Computed values

Q: What does AFQMC on cohesion (against r2SCAN) give for INaO3 in #160?
A: The AFQMC correction to the cohesive energy is 0.00 eV per atom.

Task: estimate the AFQMC on cohesion (against r2SCAN+rVV10) result for 2H-I2Pb.
Answer: AFQMC correction to the cohesive energy 0.01 eV per atom

Q: What does AFQMC on cohesion (against r2SCAN) give for MgF2 in Pbcn?
A: The AFQMC correction to the cohesive energy is -0.03 eV per atom.

Q: What does AFQMC on cohesion (against r2SCAN) give for alpha-AlLiO2?
A: The AFQMC correction to the cohesive energy is 0.02 eV per atom.

Task: estimate the AFQMC on cohesion (against r2SCAN) result for Be2N2Sr in #140.
Answer: AFQMC correction to the cohesive energy -0.11 eV per atom

Q: What does AFQMC on cohesion (against r2SCAN) give for N2SZr2 in #194?
A: The AFQMC correction to the cohesive energy is 0.19 eV per atom.

Task: estimate the AFQMC on cohesion (against r2SCAN+rVV10) result for rock salt BaS in #225.
Answer: AFQMC correction to the cohesive energy -0.20 eV per atom

Q: What does AFQMC on cohesion (against r2SCAN+rVV10) give for BaSrO2 in R-3m?
A: The AFQMC correction to the cohesive energy is -0.26 eV per atom.

Task: estimate the AFQMC on cohesion (against r2SCAN) result for CaMg3O4 in #65.
Answer: AFQMC correction to the cohesive energy -0.08 eV per atom

Task: estimate the AFQMC on cohesion (against r2SCAN) result for CuFSrTe in #129.
Answer: AFQMC correction to the cohesive energy -0.11 eV per atom

Task: estimate the AFQMC on cohesion (against r2SCAN) result for CdKLiO2 in #12.
Answer: AFQMC correction to the cohesive energy -0.01 eV per atom

Q: What does AFQMC on cohesion (against r2SCAN) give for GaAlAsP in R3m?
A: The AFQMC correction to the cohesive energy is 0.08 eV per atom.

Q: What does AFQMC on cohesion (against r2SCAN+rVV10) give for AgCd2GaSe4 in #121?
A: The AFQMC correction to the cohesive energy is -0.12 eV per atom.

Q: What does AFQMC on cohesion (against r2SCAN+rVV10) give for AlSbTeZn in #160?
A: The AFQMC correction to the cohesive energy is -0.08 eV per atom.

Task: estimate the AFQMC on cohesion (against r2SCAN) result for orthorhombic BaO3Pb.
Answer: AFQMC correction to the cohesive energy 0.11 eV per atom

Task: estimate the AFQMC on cohesion (against r2SCAN+rVV10) result for Mg2SSe in #166.
Answer: AFQMC correction to the cohesive energy -0.11 eV per atom

Q: What does AFQMC on cohesion (against r2SCAN) give for Be2MgTe3 in #9?
A: The AFQMC correction to the cohesive energy is -0.01 eV per atom.

Task: estimate the AFQMC on cohesion (against r2SCAN+rVV10) result for BaClI in #62.
Answer: AFQMC correction to the cohesive energy -0.14 eV per atom

Task: estimate the AFQMC on cohesion (against r2SCAN+rVV10) result for Ga2MgTe4 in #82.
Answer: AFQMC correction to the cohesive energy -0.12 eV per atom

Task: estimate the AFQMC on cohesion (against r2SCAN+rVV10) result for rock-salt MgSe in Fm-3m.
Answer: AFQMC correction to the cohesive energy -0.14 eV per atom

Q: What does AFQMC on cohesion (against r2SCAN) give for SrAuO2 in C2/m?
A: The AFQMC correction to the cohesive energy is -0.08 eV per atom.

Task: estimate the AFQMC on cohesion (against r2SCAN) result for alpha-BaO8P2Ti.
Answer: AFQMC correction to the cohesive energy -0.10 eV per atom

Task: estimate the AFQMC on cohesion (against r2SCAN) result for InPSZn in #160.
Answer: AFQMC correction to the cohesive energy 0.08 eV per atom

Task: estimate the AFQMC on cohesion (against r2SCAN) result for calcite-type BInO3.
Answer: AFQMC correction to the cohesive energy -0.01 eV per atom